## Fe6CN2 [P-31m], at 15 GPa
hybrid DFT (HSE06) results
largest local magnetic moment (spin contribution): 2.424 Bohr magnetons

## Ni$_2$AgIO$_6$ [R3], +2% biaxial strain in the (0001) plane
DFT (r2SCAN) results
remark: not the ground state
largest local magnetic moment (spin contribution): 1.700 Bohr magnetons
E$_{strained}$ − E$_{unstrained}$: 7.551 meV atom⁻¹
average of the two in-plane principal stresses (tension taken as positive): 5.187 GPa